First-principles data

Crystal  System  Functional  Remark  Surface segregation energy from an interstitial site in bulk Mo, solute at its most stable site on either fracture surface (negative if bound) [eV]
H at the Σ11 symmetric tilt grain boundary of bcc Mo with boundary plane (332) and tilt axis [11̄0]  areal solute density 1/0.93 nm⁻²  r2SCAN  not checked against measurements  -1.41